First-principles data

Ce(HPO3)2 [P-3m1] by r2SCAN with spin–orbit coupling => r2SCAN gap with the coupling 1.59 eV
AlCl5 [Cm] by r2SCAN with spin–orbit coupling => r2SCAN gap with the coupling 2.06 eV